Formula  Symmetry  Case  Method  Remark  ²⁹Si a<sub>iso</sub> [MHz]  ²⁹Si dipolar hyperfine coupling T (A∥ = a<sub>iso</sub> + 2T) [MHz]
alpha-quartz silica  P3<sub>2</sub>21  B<sub>Si</sub>–Mg<sub>Si</sub> pair, charge 0, spin 1/2, about C1 symmetry, nucleus: Si with 4 O at 1.60 to 1.61 Å, 3.59 Å from the atom with the most spin  HSE06  the isotropic part lacks core polarization  0.28  -0.30